Crystal, Space group, Case, Method, Remark, Formation enthalpy [eV]
SrSe2, I4/mcm, "neutral Se vacancy, 24-atom cell, Se-rich", SevenNet-l3i5 (machine-learned potential), -, 0.7
GePbSi4, P3m1, "neutral Si-site vacancy (site 1 of 4), 24-atom host supercell, chemical potentials taken from the elemental phases", PBE, -, 2.0
Be4CuZn, F-43m, "neutral Cu on the Zn site, 48-atom host supercell, chemical potentials taken from the elemental phases", SevenNet-l3i5 (machine-learned potential), -, -0.7
MgO6V2, C2/m, "neutral O-site vacancy (3-fold site), 27-atom host supercell, chemical potentials taken from the elemental phases", PBEsol, doubtful: it includes the strain energy of another functional's geometry, 4.8
Ge3SeSnTe3, P1, "neutral Sn on the Ge site (site 1 of 3), -1% biaxial strain in the (001) plane of the ordered structure, 32-atom supercell, referenced to the pure elements", PBE, doubtful, -0.2
S3Sn2Te, P3m1, "neutral Te on the Sn site (next to 6 S), 24-atom host supercell, chemical potentials taken from the elemental phases", PET-OMAD-S (machine-learned potential), doubtful: it includes the strain energy of another functional's geometry, 1.4
Al4N6ScY, Cm, "neutral Al-site vacancy (site 2 of 2), 36-atom host supercell, chemical potentials taken from the elemental phases", RPBE, doubtful: it includes the strain energy of another functional's geometry, 8.5
rock-salt PbTe, Fm-3m, "neutral Te vacancy, 32-atom cell, Te-rich", PBE, doubtful: it includes the strain energy of another functional's geometry, 1.9
Bi3Te2Se, P3m1, "neutral Se-on-Te antisite (site 4 of 4), 36-atom cell, from the pure elements", optB88-vdW, doubtful: it includes the strain energy of another functional's geometry, -0.4
NbS8Ta3, Pmm2, "neutral Ta-site vacancy (site 1 of 3), 24-atom host supercell, chemical potentials taken from the elemental phases", PBE+D3(BJ), -, 5.9
O6Pb2TiZr, Pm, "neutral O-site vacancy (next to 2 Zr), 30-atom host supercell, chemical potentials taken from the elemental phases", RPBE, doubtful: it includes the strain energy of another functional's geometry, 4.6
BGaNSb, R3m, "neutral B-site vacancy, 28-atom host supercell, chemical potentials taken from the elemental phases", SevenNet-l3i5 (machine-learned potential), doubtful: it includes the strain energy of another functional's geometry, 0.4
CGeSi2, R3m, "neutral C on the Ge site, 28-atom host supercell, chemical potentials taken from the elemental phases", SevenNet-0 (machine-learned potential), -, -1.5
GeO8Si3, C2, "neutral native O interstitial, 24-atom host supercell, chemical potentials taken from the elemental phases", PBE+D3, doubtful: it includes the strain energy of another functional's geometry, 1.7
CuGa3La, I4mm, "neutral La-site vacancy, 25-atom host supercell, chemical potentials taken from the elemental phases", r²SCAN+SOC, doubtful: it includes the strain energy of another functional's geometry, 4.3
AlInN3Sc, P3m1, "neutral H in an interstitial position, 24-atom host supercell, chemical potentials taken from the elemental phases", PBE, -, 1.9
BiCl, C2/m, "neutral Bi vacancy (5-fold site), 24-atom cell, Cl-rich", MACE-MPA-0+D3(BJ) (machine-learned potential), -, -0.9
AuCr2FeTe6, R3, "neutral Cr-site vacancy (7-fold site), 30-atom host supercell, chemical potentials taken from the elemental phases", r2SCAN, doubtful: it includes the strain energy of another functional's geometry, 1.3
GaInSe2, P-6m2, "neutral In-site vacancy, 32-atom host supercell, chemical potentials taken from the elemental phases", PBE+D3(BJ), -, 2.6
O6Sr2TiZr, I4/m, "neutral Sr-site vacancy, 30-atom host supercell, chemical potentials taken from the elemental phases", MACE-MPA-0 (machine-learned potential), -, 8.0
RbCaF3, Pm-3m, "neutral F vacancy, 40-atom cell, from the pure elements", LDA, doubtful: it includes the strain energy of another functional's geometry, 7.1
orthorhombic KNbO3, -, "neutral O-site vacancy (5-fold site), 30-atom host supercell, chemical potentials taken from the elemental phases", PBE, doubtful: it includes the strain energy of another functional's geometry, 5.2
InN2Sc, R-3m, "neutral Li in an interstitial position, +1.6% biaxial strain in the (0001) plane (cubic {111}), 28-atom supercell, referenced to the pure elements", PBEsol, -, 2.8
Al3AsSb2, P3m1, "neutral Al vacancy (site 3 of 6), 48-atom cell, from the pure elements", PBE, doubtful, 2.4
N5Ta4, I4/m, "neutral native N interstitial, 36-atom simulation cell, Ta-rich chemical potentials", r2SCAN, -, 4.6
Ge2W, I4/mmm, "neutral W on the Ge site, 27-atom simulation cell, W-rich chemical potentials", PBEsol, -, 2.4
As2GaIn, P3m1, "neutral native As interstitial, 36-atom host supercell, chemical potentials taken from the elemental phases", LDA, doubtful: it includes the strain energy of another functional's geometry, 2.0
rock-salt PbSe, Fm-3m, "neutral F in an interstitial position, 32-atom simulation cell, Se-rich chemical potentials", WC, doubtful: it includes the strain energy of another functional's geometry, -1.9
Ge2La2PtZn, P-6m2, "neutral La-site vacancy, 24-atom host supercell, chemical potentials taken from the elemental phases", AM05, doubtful: it includes the strain energy of another functional's geometry, 4.3
O6ReW, Cmmm, "neutral O-site vacancy (site 2 of 6), 24-atom host supercell, chemical potentials taken from the elemental phases", PBE, doubtful: it includes the strain energy of another functional's geometry, 4.2
Ge3Ti5, P6_3/mcm, "neutral Ti-site vacancy (8-fold site), 32-atom simulation cell, Ge-rich chemical potentials", MACE-MPA-0 (machine-learned potential), -, 1.2
C2TaZr, P4/mmm, "neutral Zr on the Ta site, 32-atom host supercell, chemical potentials taken from the elemental phases", PET-OMat-S (machine-learned potential), -, -0.6